Calculated properties

IrCu7 [Pmmm] | r²SCAN | V/N: 11.9 Å^3/atom
Mn4Co5Ni [P4/mmm], neutral Ni-on-Mn antisite (14-fold site), 40-atom cell | r²SCAN | average nearest-neighbor outward relaxation at the defect site: -0.021 Å | displacement d_max of the most displaced host atom: 0.059 Å
Mg2Pd3As2 [C2/m], neutral arsenic vacancy, periodic cell with 28 atoms | GGA-PBEsol | electronic density of states near the Fermi level (within about 0.4 eV): 0.383 states/eV per atom
Au3Ag4, (001) film, about 12 Å thick, with Hg for the outermost Ag | HSE | calculated energy gap: 0.00 eV
Ge5Si2 [Imma] | r²SCAN | unit cell dimension a: 3.967 Å | b-axis lattice constant: 27.75 Å | unit-cell parameter c: 5.595 Å
BiAlO3, film, in (100) orientation,, slab thickness of about 8 Å, surface indexed in the ordered cell | HSEsol | ionization potential: 6.24 eV
La2Ir2O7 [Fd-3m], F substituting for O (next to 4 La), 1 in 28 | r2SCAN+D3(BJ) | electronic density of states near the Fermi level (within about 0.4 eV): 0.396 states/eV per atom
Ti5MnIr6 [P2/m], Ta substituting for Ti (next to 8 Ir and 4 Ti), 1 in 10 | MS-B86bl (remark: not the ground state; doubtful: it includes the strain energy of another functional's geometry) | substitutional energy: 0.85 eV
Mn2GeSe4(101) [I-42m], 5.1 Å thin film | r²SCAN (remark: not the ground state) | ionization potential: 5.67 eV
BaYNO [Pca21], (100) surface, 10.7 Å film | GGA-PBEsol | conduction band minimum below the vacuum level: 1.47 eV
WCo3(100) [I4/mmm], 8.9 Å thin film | GGA-PBEsol | work function Φ: 4.91 eV
HgZn5Se6 [R3], neutral native zinc interstitial, periodic cell with 24 atoms | r²SCAN | displacement d_max of the most displaced host atom: 1.177 Å